Calculated properties

Task: estimate the LAK on r2SCAN geometries result for an O atom (bonded to 1 In, 2 Ga and 1 Zn; 2.84 Å from the defect) at an O vacancy holding one H (charge +1; as H on metal; the missing O was bonded to 2 In and 1 Ga; nearest metals Ga at 1.9 Å, In at 2.1 Å, In at 2.5 Å, Ga at 3.5 Å and In at 3.5 Å) in a-InGaZnO4 (cooling rate 270 K/ps) (remark: such values missed their lab check; a learned potential made the glass; the sign means little, as η is near 1).
Answer: ¹⁷O quadrupolar coupling constant C_Q 0.78 MHz